Computed values

We ran DFT-HSE06 on Al on Ga's site with added F near the interface of amorphous SiO2 on amorphous InGaZnO4 (model 2) (6.4 Å into the amorphous InGaZnO4 from interface 1) (remark: one site in one model; includes a wider rearrangement of the stack; an unsure charge correction; its depth differs with its charge; not checked against measurements) and found that its binding energy versus interstitial F 7.0 Å into amorphous InGaZnO<sub>4</sub>, positive if bound, p-type limit with E<sub>F</sub> at the a-InGaZnO<sub>4</sub> VBM is 1.27 eV.